Simulation summary

gas-phase EI fragmentation pathway AlH₂(SH) + e⁻ → [AlH₂]⁺ + SH + 2e⁻ by ωB97M-V//ωB97X-D3(BJ) (remark: not checked against measurements) → reaction threshold energy from thermochemistry at 0 K 11.15 eV
β-Si3N4(0001) with 6.0 OH and 6.0 NH per nm², tricarbonyl(trimethylenemethane)ruthenium adsorbed on a full inhibitor layer of (dimethylamino)trimethylsilane (bound by SiMe3(NMe2) + H* → SiC3H9* + C2H7N; 2.0 per nm²), less one molecule per cell,, 1.50 nm² cell by transition-state theory on ωB97M-V//r2SCAN+rVV10 (remark: not checked against measurements; the slab has a lower form; with estimated vibrations) → Arrhenius E_a for molecular desorption at 250 °C 0.65 eV, log10(k_des/s⁻¹) for molecular desorption at 150 °C 9.7, log10(k_des/s⁻¹) for molecular desorption at 250 °C 11.3, log10(k_des/s⁻¹) for molecular desorption at 350 °C 12.2
an adlayer of CHC on Al/Sc-terminated Al3Sc(111), 1.16 nm² cell by optB88-vdW//rev-vdW-DF2 (remark: not checked against measurements) → ΔE_f per adsorbate at 0.9 nm^-2 vs. CH₄(g) and H₂(g), mean 2.86 eV
wurtzite aluminium nitride (P6₃mc), Na_Al defect, net charge -2 e by r²SCAN (remark: such values missed their lab check, which had only other elements) → initial-state ΔE_B(Al 2p) w.r.t. perfect crystal (avg. of 9 atoms at r = 3.1 Å from defect center, lower-valued of 2 site types at this r) -1.20 eV, initial-state Al 2p core-level binding energy shift relative to the pristine crystal, averaged over 3 atoms at 3.1 Å from the defect center (higher value of 2 inequivalent site types at that distance) -1.08 eV
β-gallia, C_O-Mg_Ga associate, ground-state configuration in each charge state by r²SCAN (remark: the pair may not be bound; the supercell may bias an open shell's anisotropy; not checked against measurements) → lowest principal value of the elastic dipole tensor for q = -2, E_F = E_VBM (positive = expansive) 13.6 eV, intermediate principal component of the defect elastic dipole in charge state -2, Fermi energy at the valence-band maximum, positive for a defect that expands the host 14.5 eV, maximum eigenvalue of the elastic dipole tensor P_ij for q = -2 and E_F = E_VBM (positive = expansive) 16.5 eV
F interstitial in an amorphous Ga-Zn mixed oxide (Ga:Zn = 1:2 by moles of metal), fluoride site at q = -1, bond lengths F–Zn 1.99 and 2.12 Å, F–Ga 2.01 Å, E_F at the CBM, referenced to ½F₂ by HISS (remark: a learned potential made the glass; not checked against measurements; one site in one model) → formation energy of the defect in the -1 charge state -4.01 eV
MgO (Fm-3m), B on Mg's site, charge 0, spin 1/2, about C3v symmetry, nucleus: O with 6 Mg at 2.09 to 2.12 Å, 2.99 Å from the atom with the most spin by HSE → ¹⁷O isotropic hyperfine coupling constant -7.49 MHz, b(¹⁷O) in A∥ = a + 2b -0.35 MHz, C_Q(¹⁷O) 0.48 MHz, EFG asymmetry parameter η 0.00, net spin within the atom's Voronoi cell 0.002 electrons, local s-channel spin population (PAW-sphere projection) 0.001 electrons
zinc interstitial in amorphous Ta₂N, optimized from starting points in the largest free-volume pockets, avg. over sites by PBEsol on r2SCAN geometries (remark: not checked against measurements; a learned potential made the glass; the glass settled further at some sites) → insertion energy relative to bulk Zn -0.09 eV
sphalerite zinc telluride, W_Zn defect by r2SCAN+rVV10 with HSE06 band edges (remark: spin-orbit coupling matters here, and is left out; less sure for a partly filled d or f shell) → (+1/+2) level relative to the valence band maximum 0.63 eV, (+1/+2) level's depth below the conduction band minimum 1.69 eV, (0/+1) level relative to the valence band maximum 1.27 eV, (0/+1) level's depth below the conduction band minimum 1.05 eV, (-1/0) level relative to the valence band maximum 1.86 eV, (-1/0) level's depth below the conduction band minimum 0.46 eV
Nb at the Σ5 (001) twist grain boundary in bcc Mo, one solute atom per 0.99 nm² by r²SCAN (remark: only its sign was checked against measurements) → Rice-Wang ΔW_sep per solute, no solute migration to a better surface site after cleavage (< 0 embrittling) 0.02 eV, W_sep(segregated) − W_sep(clean), as-cleaved solute position 0.00 J/m2
a-InGaZnO (In:Ga:Zn = 5:1:6), In atom (bonded to 5 O; to 6 O without the defect; 2.34 Å from the defect) at an O vacancy (charge +2; the missing O was bonded to 3 In; nearest metals In at 2.3 Å, In at 2.5 Å, In at 3.0 Å, In at 3.2 Å and In at 3.3 Å) by HSE06 on r2SCAN geometries (remark: such values missed their lab check, which had only other elements; a learned potential made the glass; includes a lasting rearrangement of the glass; the sign means little, as η is near 1) → quadrupole coupling constant C_Q of ¹¹⁵In -286 MHz
gas-phase ion-pair formation e⁻ + ZnEt2 → ZnEt⁻ + C2H5⁺ + e⁻ by PBE0-D3(BJ)//ωB97X-D3(BJ) (remark: not checked against measurements) → reaction threshold energy from thermochemistry at 0 K 10.12 eV
isolated system of one neutral cobalt atom and one neutral rubidium atom, lowest-lying state found, central collision (b = 0), energy in the centre-of-mass frame by scalar-relativistic PBE0 (remark: not checked against measurements) → minimum approach distance at an energy of 1 eV 2.016 Å, minimum approach distance at an energy of 3 eV 1.786 Å, minimum approach distance at an energy of 10 eV 1.513 Å, minimum approach distance at an energy of 30 eV 1.268 Å, minimum approach distance at an energy of 100 eV 1.010 Å, minimum approach distance at an energy of 300 eV 0.800 Å
pristine α-Al₂O₃(0001), Si atom (in CH3Cl2Si; bonded to C and 2 Cl, and to O of the surface) of reacted SiMeCl3 (split into CH3Cl2Si (on Al and O) and Cl (on Al)), surface coverage 0.73 nm⁻² by r2SCAN on r2SCAN+rVV10 geometries (remark: other products may be lower) → atoms-in-molecules (AIM) charge on Si in the ground state 2.91 e, atoms-in-molecules (AIM) charge on Si with the core vacancy present and its charge counted 2.35 e, adsorbate's uptake of Bader electrons in response to core ionisation (overstates the charge transfer) 0.28
Si(111) whose top-layer Si atoms each carry one H, etch step (*Si)3SiH + HF(g) + H2O(g) → (*Si)3SiF + H2(g) + H2O(g) (HF replacing H, with H2O as the proton's relay), surface unit cell of 1.15 nm² by ωB97M-V//r2SCAN+rVV10 (remark: r2SCAN+rVV10 missed its lab check on barriers) → activation barrier relative to the adsorbed state 1.37 eV, energy of the TS referenced to the separated reactants 0.75 eV, reverse activation barrier relative to the adsorbed products 1.95 eV
amorphous InGaZnO4 (cooled at 270 K/ps), H atom (of a hydroxyl; nearest O at 0.978 and 1.86 Å; its O has Zn at 2.03 Å (which has 4 O), In at 2.21 Å (6 O), In at 2.62 Å (6 O)) at an O vacancy holding two H (charge +2; as one H on metal and a hydroxyl; the missing O was bonded to 1 In, 1 Ga and 2 Zn; nearest metals Ga at 1.8 Å, Zn at 2.1 Å, In at 2.3 Å, Zn at 2.5 Å and Zn at 3.3 Å) by HSE06 on r2SCAN geometries (remark: such values missed their lab check, which had only other elements; a learned potential made the glass) → nuclear quadrupole coupling constant C_Q of ²H 0.258 MHz, EFG asymmetry parameter η 0.06
D022 vanadium trialuminide (I4/mmm) by RPBE + Boltzmann transport with electron-phonon scattering (remark: the same calculation in r2SCAN missed its lab check; may not be converged) → ρ_ph along the a axis at 295 K 42.7 micro-ohm cm, ρ_c(295 K), phonon-limited 28.1 micro-ohm cm, 295 K lattice-scattering resistivity ρ_ph (harmonic mean over the three principal axes) 36.4 micro-ohm cm, carrier mean free path of the electrons at 295 K, as the ρλ product over the electron-phonon resistivity 21.1 nm
the second transition state in the aqueous cleavage of the Si-N bond of Si(NH2)3-NHSiH3 (a cluster model of silicon nitride) by OH⁻, 3 further explicit waters, etchant at 1 mol/L, associative path; at this point: H transfer by B3LYP-D4/C-PCM → Si–N(leaving group) distance 2.021 Å, imaginary frequency (absolute value) 1004 cm-1
aqueous [Ni(C2HO4)(H2O)5]⁺, octahedral, triplet, ligand bound by 1 carboxyl O, protonated at carboxyl O; ligand, in any protonation state: oxalate by ωB97M-V/SMD//B3LYP-D4 with no outer waters → Wiberg bond index (WBI) for Ni–O(carboxyl) 0.19, smallest Wiberg bond order among the Ni–OH2 bonds 0.16, greatest Ni–O_w Wiberg index among the water ligands 0.18
CH₃C adlayer on the Mo/Si-terminated (110) surface of tetragonal MoSi₂, 1.25 nm² surface supercell by r2SCAN+rVV10//rev-vdW-DF2 (remark: not checked against measurements) → ΔE_f per adsorbate at 0.8 nm^-2 vs. CH₄(g) and H₂(g), mean 1.08 eV, ΔE_f per adsorbate at 3.2 nm^-2 vs. CH₄(g) and H₂(g), mean 1.28 eV, ΔE_f per adsorbate at 5.6 nm^-2 vs. CH₄(g) and H₂(g), mean 1.58 eV, ΔE_f per adsorbate at 6.4 nm^-2 vs. CH₄(g) and H₂(g), mean 1.73 eV, ΔE_f per adsorbate at 7.2 nm^-2 vs. CH₄(g) and H₂(g), mean 1.93 eV
Heusler LiNi₂Sn, r2SCAN lattice parameters and atomic positions by r2SCAN + Boltzmann transport with a constant relaxation time (remark: this method missed its lab check on Hall coefficients for a constant mean free path; the lattice has imaginary phonons at 295 K in one or more functionals) → weak-field ordinary Hall coefficient at 295 K 0.385 ×10⁻¹⁰ m³/C
fourth transition state in the aqueous cleavage of the Ge-O bond of Ge(OH)3-OSi(OH)3 (a cluster model of SiGe's oxide) by water, 3 further explicit waters, in pure water, associative path; at this point: Ge-O breaks by B3LYP-D4/C-PCM (remark: the vibrations don't confirm a saddle) → Ge–O(leaving group) distance 2.565 Å
overall reaction RhF₆(g) + 3 CH₃CH₂OH(g) → Rh(s) + 3 CH₃CHO(g) + 6 HF(g) by r2SCAN+rVV10//rev-vdW-DF2 (remark: this method missed its lab check, putting depositions too far uphill) → reaction energy (electronic) -4.22 eV, reaction free energy at 200 °C with each gas at 1 bar -8.15 eV, reaction free energy at 300 °C with each gas at 1 bar -8.87 eV, reaction free energy at 400 °C with each gas at 1 bar -9.61 eV
CH₃C(C)CHC(C)CH₃(a) → CH₃C(C)CH(a) + CH₃CC(a) on nitrogen-precovered ruthenium (0001) at 3.9 N nm⁻², 1.02 nm² surface supercell by rev-vdW-DF2 (remark: not checked against measurements; the layer rearranges into a higher form than its reference, and a lower one may exist; the search may have missed a lower arrangement of the layer) → surface reaction energy ΔE, each adsorbate in its own cell 0.80 eV